Computed values

A Ga atom (neighbours O at 1.90, 1.92, 1.95, 1.96 and 2.09 Å; nearest metal Ga at 2.80 Å; 2.12 Å from the defect) at an O vacancy (charge +1; the missing O was bonded to 3 Ga and 1 Zn; nearest metals Ga at 1.7 Å, Ga at 2.1 Å, Ga at 2.1 Å, Zn at 2.7 Å and Ga at 3.5 Å) in amorphous Ga-Zn-O with Ga:Zn = 5:1 was studied in HSE06 on r²SCAN geometries (remark: a learned potential made the glass; this form is never the stable one in HSE06), where its Ns↑ − Ns↓ in the atom's PAW sphere equals 0.002 electrons, its p-electron spin moment of the atom within its PAW sphere equals 0.006 electrons and its on-site d spin population (PAW sphere) equals 0.005 electrons.
the surface step NH3* + O* ⟶ NH2* + OH* on Al3Ta(110) terminated by Al was studied in RPBE//rev-vdW-DF2 (remark: not checked against measurements), where its ΔE_rxn (species adsorbed separately) equals -0.31 eV.
Within r2SCAN, the vacancy–aluminum complex (V(O)–Al(Hf)) in m-hafnium(IV) oxide (in its lowest form at each charge) (remark: the supercell may bias an open shell's anisotropy; not checked against measurements) is found to have a P_min (q = 0), lowest principal value of the elastic dipole tensor Pij (P > 0 for expansion) of -10.8 eV, an intermediate eigenvalue of the elastic dipole tensor in charge state 0 (positive for lattice expansion) of -5.0 eV and a P1 in the 0 charge state (elastic dipole principal values ordered P1 ≥ P2 ≥ P3, positive for dilatation of the crystal) of 0.1 eV.
Within RPBE on rescaled r²SCAN geometries, a free-standing 1.97 nm diameter [111] nanowire of Nb (space group Im-3m) (48 atoms per repeat) (remark: this method missed its lab check on elements' work functions) is found to have a WF of 4.10 eV.
Ge substituting for Ga at an a-type threading edge dislocation (TED) in GaN (gallium mononitride) (space group P63mc, #186) (Burgers vector 1/3⟨11-20⟩, line along [0001], glide plane (1-100), core structure: 5/7 ring, one defect per 10.4 Å of line) was studied in r2SCAN, where its dNN(Ge) at the dislocation core, q = +1 equals 1.85 Å, its Löwdin atomic charge of Ge at the dislocation core (defect charge state +1) equals 0.87 e, its distance of the lowest-energy site from the dislocation core centre, charge state +1 equals 1.1 Å and its percentage excess in Voronoi volume, in the pristine core, at its preferred site in charge state +1 equals 13.2 %.
Zn migration by the vacancy mechanism in RuAl (space group Pm-3m) (on Al's site, paired with a vacancy of Al) was studied in r2SCAN (remark: not checked against measurements; a structure wasn't relaxed in its final electronic state; an upper bound; activation energies built on it missed their lab check), where its 3D migration barrier equals 3.44 eV and its peak energy of the highest impurity–vacancy exchange step, measured from the most strongly bound impurity–vacancy pair equals 3.39 eV.
The reaction N-H* + Mo(MeCp)(CO)2(NO) → N-Mo(CO)2(NO)* + MeCpH (Mo(MeCp)(CO)2(NO) = dicarbonyl(methylcyclopentadienyl)(nitrosyl)molybdenum) at a full inhibitor layer of acetic acid (bound by AcOH + NH2* → C2H3O2* + NH3; 4.3 per nm²), less one molecule per cell, on amorphous Si3N4 with surface densities of 4.3 NH2 and 4.3 NH per nm² (1.16 nm² cell, gas at 10 Pa) was studied in transition-state theory on ωB97M-V//r²SCAN+rVV10 (remark: not checked against measurements; its edge-sharing tetrahedra may be unusually reactive; one patch of a glass that a learned potential made; the slab has a lower form; with estimated vibrations), where its log10 of the site-normalised net rate (s⁻¹) at 150 °C, parallel reactions not considered equals -22.3, its log10 of the site-normalised net rate (s⁻¹) at 250 °C, parallel reactions not considered equals -18.5 and its log10 of the site-normalised net rate (s⁻¹) at 350 °C, parallel reactions not considered equals -15.9.
A surface Rh atom (bonded to 9 Rh, and to O of the adsorbate; 0.1 Å above the adsorbate-free surface's top heavy atom; one of 3 alike) beside reacted N2O (split into N2 (on Rh) and O (on Rh)) on clean Rh(111) (coverage 1.01 per nm²) was studied in r²SCAN+rVV10 (remark: other products may be lower), where its lower end of the Rh–Rh bond-length range equals 2.64 Å, its longest Rh–Rh bond equals 2.74 Å and its Rh–O bond length to the adsorbate equals 1.97 Å.
an isolated pair of neutral N and Lu atoms (lowest electronic state found) was studied in scalar-relativistic r²SCAN, where its E_HOMO at R = 0.5 Å equals -3.35 eV, its E_HOMO at R = 0.6 Å equals -3.41 eV, its E_HOMO at R = 0.7 Å equals -2.90 eV, its E_HOMO at R = 0.8 Å equals -3.58 eV, its E_HOMO at R = 0.9 Å equals -3.46 eV and its E_HOMO at R = 1 Å equals -3.36 eV.
Within r²SCAN with HSE06 band edges, a nickel dopant on a lead site (Ni(Pb)) in tetragonal lead(II) titanate (space group P4mm, #99) (in the growth that favours it most, with chemical potentials relative to the elements of 0 eV for Ni and -0.26 eV for Pb) (remark: not checked against measurements) is found to have a formation energy in the 0 charge state with the Fermi level at the valence band maximum of 0.92 eV, a formation energy in the -1 charge state with the Fermi level at the valence band maximum of 3.09 eV and an energy of defect formation with the Fermi level at the gap centre of 0.92 eV.
gaseous InH2(iPr) (name: dihydrido(isopropyl)indium) was studied in PBE0-D3(BJ)//ωB97X-D3(BJ) (remark: not checked against measurements), where its first vertical ionization energy equals 8.66 eV, its adiabatic ionization energy (AIE) equals 7.64 eV, its electron affinity at the fixed neutral geometry equals 0.26 eV, its adiabatic electron affinity EA_ad equals 0.54 eV and its E(neutral) − E(anion) at the anion's equilibrium geometry equals 1.17 eV.
pristine MgO(100) after adsorption of 11.4 HF/nm² (1.41 nm² cell) was studied in r²SCAN+rVV10 (remark: a rebuilt layer, which a real surface needn't reach), where its mean Bader charge on the unmodified surface, lifted O bonded to 1 added H equals -1.74 e, its final mean Bader charge on lifted surface O with 1 bonds to added H equals -1.47 e, its avg. O–Mg backbond length, pre-modification (only bonds left intact, raised surface O with 1 added H attached) equals 2.098 Å and its mean d(O–Mg) of intact back bonds after modification (lifted surface O bearing 1 added H) equals 2.025 Å.
Cu grown pseudomorphically on Pt(111) (1 monolayer) was studied in r²SCAN+rVV10 (remark: the slab's magnetism may be an artefact), where its workfunction equals 4.80 eV, its shortest interfacial bond length to substrate Pt equals 2.59 Å, its Bader partial charge per atom in the first layer equals 0.17 e, its size of the outermost atomic layer's Hirshfeld spin moment, per atom equals 0.00 μ_B and its Ed − EF of the surface layer equals -1.97 eV.
Within optB88-vdW//rev-vdW-DF2, the reaction CH2CHCH2* + O* → CH2CHCH* + OH* on the Mo(110) surface (remark: not checked against measurements) is found to have a ΔE_rxn (species adsorbed separately) of 0.75 eV.
gaseous Ir(OAc)2⁺ (cation of: bis(acetato)iridium) was studied in ωB97M-V//ωB97X-D3(BJ), where its ground-state 2S + 1 value equals 3.
Within r²SCAN+rVV10, SiMeCl3 adsorbed on hydroxylated monoclinic ZrO2(-111), with 4.5 bridging OH per nm² (coverage 0.75 per nm², intact) (remark: partly dissociated, with a bond stretched by over 18%; at best metastable, as a reacted form is lower in r2SCAN+rVV10; a bond of the surface opens) is found to have a net atoms-in-molecules (Bader) charge on the adsorbate of 0.12 e and a vacuum level shift ΔE_vac due to adsorption of 0.53 eV.
The reaction O-H* + HfCl4 → O-HfCl3* + HCl at a full inhibitor layer of 2,2,6,6-tetramethyl-3,5-heptanedione (enol) (bound by Hthd + OH* → C11H19O2* + H2O; 1.4 per nm²) on amorphous SiO2 with 4.1 OH per nm² (1.45 nm² cell, gas at 10 Pa) was studied in transition-state theory on HSE06-D3(BJ)//r²SCAN+rVV10 (remark: not checked against measurements; a higher saddle may lie on the way; an unconfirmed saddle; one patch of a glass that a learned potential made; the reference layer relaxed to a lower form; the slab has a lower form; with estimated vibrations), where its log10 of the site-normalised net rate (s⁻¹) at 150 °C, parallel reactions not considered equals 3.5, its log10 of the site-normalised net rate (s⁻¹) at 250 °C, parallel reactions not considered equals 2.7 and its log10 of the site-normalised net rate (s⁻¹) at 350 °C, parallel reactions not considered equals 2.1.
Within PBEsol on r²SCAN geometries, vacancy-assisted copper migration in RuTi (space group Pm-3m, #221) (on Ru's site, paired with a vacancy of Ru) (remark: not checked against measurements; an upper bound; activation energies built on it missed their lab check) is found to have a 3D migration barrier of 3.96 eV and a peak energy of the highest impurity–vacancy exchange step, measured from the most strongly bound impurity–vacancy pair of 3.28 eV.
the gas-phase dissociative electron attachment e⁻ + Mo(NtBu)2(OH) → Mo(NtBu)(OH) + NtBu⁻ was studied in PBE0-D3(BJ)//ωB97X-D3(BJ) (remark: not checked against measurements), where its thermochemical threshold Eth(0 K) equals 4.10 eV.
Within HSE06 on r²SCAN geometries, Si3Ge (space group P-4m2) in which Ga replaces 6.25% of the Ge atoms (7.5×10²⁰ cm⁻³) (ordered alloy, periodic array of neutral dopants, at the undoped r2SCAN lattice, no spin-orbit coupling) (remark: this method missed its lab check) is found to have a conductivity effective mass along c for the undoped host with rigid bands at the same hole concentration of 0.347 m0 and a hole optical effective mass perpendicular to c from the rigid bands of the pristine host at equal carrier density of 0.349 m0.
Within RPBE, a Si dangling bond (back-bonded to two Ge and one O) near the HfO2/SiO2/Si0.75Ge0.25(001) interface with Si0.75Ge0.25 strained to Si (0.4 Å into the Si0.75Ge0.25 from interface 4, the lower (001) face of Si0.75Ge0.25 against SiO2, total charge 0, reaction: Si• + NH3 → Si-NH2 + H) (remark: one path at one site in one model; the bonds that change differ from those named; the released atom ends up bonded, not free; a doubtful saddle; no saddle lies above both ends; not checked against measurements) is found to have a transition-state energy relative to the isolated neutral dangling bond and gas-phase NH3 of 0.65 eV.
a pair of neutral Se and Zr atoms in vacuum (lowest electronic state found, relative to the separate atoms) was studied in scalar-relativistic MP2 (remark: not checked against measurements), where its interaction energy at a separation of 1.6 Å equals 9.651 eV, its interaction energy at a separation of 1.8 Å equals -0.019 eV, its interaction energy at a separation of 2 Å equals -4.055 eV and its interaction energy at a separation of 2.2 Å equals -5.118 eV.
SiH3SiH2SiH2 adsorbed on the Si-terminated (111) face of C54-type TiSi2 after preadsorption of 17.6 Ti atoms per nm² (1.36 nm² cell) was studied in rev-vdW-DF2 (remark: the program warned about an electronic state; an adsorbed state may be short-lived), where its net QTAIM charge on the adsorbate equals -1.37 e, its adsorption-induced work function shift Δφ equals 0.11 eV and its highest-frequency harmonic mode of the adsorbate equals 2143 1/cm.
an adlayer of TiCp on Si-terminated TiSi(210) (axes b < c < a) (1.95 nm² cell) was studied in RPBE//rev-vdW-DF2 (remark: not checked against measurements; at best metastable in rev-vdW-DF2), where its average formation energy per adsorbate with respect to solid Ti, CH4 gas and H2 gas, 4.6 adsorbates/nm² equals 6.40 eV.